[optB88-vdW] CrB-type ZrAl, Hf_Zr center, on 1 of 12 sublattice sites: average DOS within approximately ±0.4 eV of the Fermi level = 0.847 states/eV per atom
[r²SCAN] Ta3Nb2CrC6 [P3m1], Mn substituting for Cr, 1 in 4: average DOS within approximately ±0.4 eV of the Fermi level = 0.317 states/eV per atom, spin polarization P close to the Fermi level = -1.64 %, total magnetic moment per cell = 9.245 μB, highest spin moment of any atom = 2.826 μB
[HSE06] Ti₂MoCu [Fm3̄m], neutral Va_Ti center, 32-site supercell: average DOS within approximately ±0.4 eV of the Fermi level = 0.577 states/eV per atom
[LDA] GaAlNAs [P2221], neutral As vacancy, 32-atom cell: average DOS within approximately ±0.4 eV of the Fermi level = 0.142 states/eV per atom
[r²SCAN] Au7CuAl2 [I4/mmm], neutral Al vacancy, 30-atom cell: average DOS within approximately ±0.4 eV of the Fermi level = 0.307 states/eV per atom
[HSE06+D3(BJ)] HfTe₃ [P2₁/m], Ti_Hf center, on 1 of 8 sublattice sites: average DOS within approximately ±0.4 eV of the Fermi level = 0.237 states/eV per atom
[PBEsol] Ti3Ni2Al [P4/mmm]: average DOS within approximately ±0.4 eV of the Fermi level = 1.102 states/eV per atom
[vdW-DF-cx] Sc₂Ir [Fd3̄m], Ru_Ir center, on 1 of 8 sublattice sites: average DOS within approximately ±0.4 eV of the Fermi level = 0.815 states/eV per atom
[BEEF-vdW] Fe₃Pt₂Ni₃ [Pmmm], neutral Va_Ni center (next to 4 Fe, 4 Ni and 4 Pt), 32-site supercell: average DOS within approximately ±0.4 eV of the Fermi level = 0.814 states/eV per atom, spin polarization P close to the Fermi level = -48.39 %, highest spin moment of any atom = 3.012 μB
[r2SCAN+rVV10] ZrAg₅ [P4/mmm], Cu_Ag center (site 3 of 3), on 1 of 20 sublattice sites: average DOS within approximately ±0.4 eV of the Fermi level = 0.473 states/eV per atom
[r2SCAN+D3(BJ)-ATM] Cu3Al4 [R-3m]: average DOS within approximately ±0.4 eV of the Fermi level = 0.294 states/eV per atom
[PBEsol] Hf3Ti2N5 [I4/mmm], neutral H interstitial, 50-atom cell: average DOS within approximately ±0.4 eV of the Fermi level = 0.380 states/eV per atom